First-principles data

| Compound | Space group | Theory | Remark | Formation energy per atom [eV per atom] |
|---|---|---|---|---|
| Ir3 S1 Se1 Te4 | Cm, No. 8 | SevenNet-l3i5 (machine-learned potential) | - | -0.29 |
| HfZrTiSiO$_8$ | I$\bar{4}$, #82 | DFT (r2SCAN) | doubtful: it includes the strain energy of another functional's geometry | -3.51 |
| Ga5P2Sb3 | Imm2 | PET-OMAD-S (machine-learned potential) | - | -0.20 |
| Hf$_2$TiVTa$_4$Ge$_4$ | Amm2, #38 | MS2 | doubtful: it includes the strain energy of another functional's geometry | -0.46 |
| HfTi$_5$Si$_4$ | P4/m, #83 | MS2 | doubtful: it includes the strain energy of another functional's geometry | -0.69 |
| Ag2CdGeSeTe3 | Cm | SevenNet-0 (machine-learned potential) | - | -0.23 |
| Cu$_2$ReCo$_3$Si$_3$ | Amm2, #38 | DFT (PBEsol) | doubtful: the cell isn't fully relaxed | -0.34 |
| Zr$_2$TiGe$_2$ | P4/mbm, #127 | DFT (r2SCAN) | - | -0.85 |
| Zr$_4$Zn$_2$ON | Amm2, #38 | DFT (r2SCAN) | - | -1.32 |
| L12 TaIr$_3$ | - | DFT (r2SCAN) | - | -0.74 |
| Hf$_3$Ni$_2$Si$_2$Ge$_2$ | Cm, #8 | TM | doubtful: it includes the strain energy of another functional's geometry | -0.78 |
| CaLaPd$_4$Ga$_2$ | P$\bar{6}$m2, #187 | DFT (r2SCAN) | - | -0.81 |
| YFe4Si2 | P42/mnm | DFT (PBEsol) | - | -0.54 |
| Mo8Ru | I4/mmm | WC | doubtful: it includes the strain energy of another functional's geometry | 0.07 |
| Ta$_3$NbNi$_{16}$Al$_4$ | P$\bar{4}$3m, #215 | DFT (PBEsol) | - | -0.35 |
| Pd$_3$NiZn$_2$ | Cmmm, #65 | DFT (PBEsol) | - | -0.37 |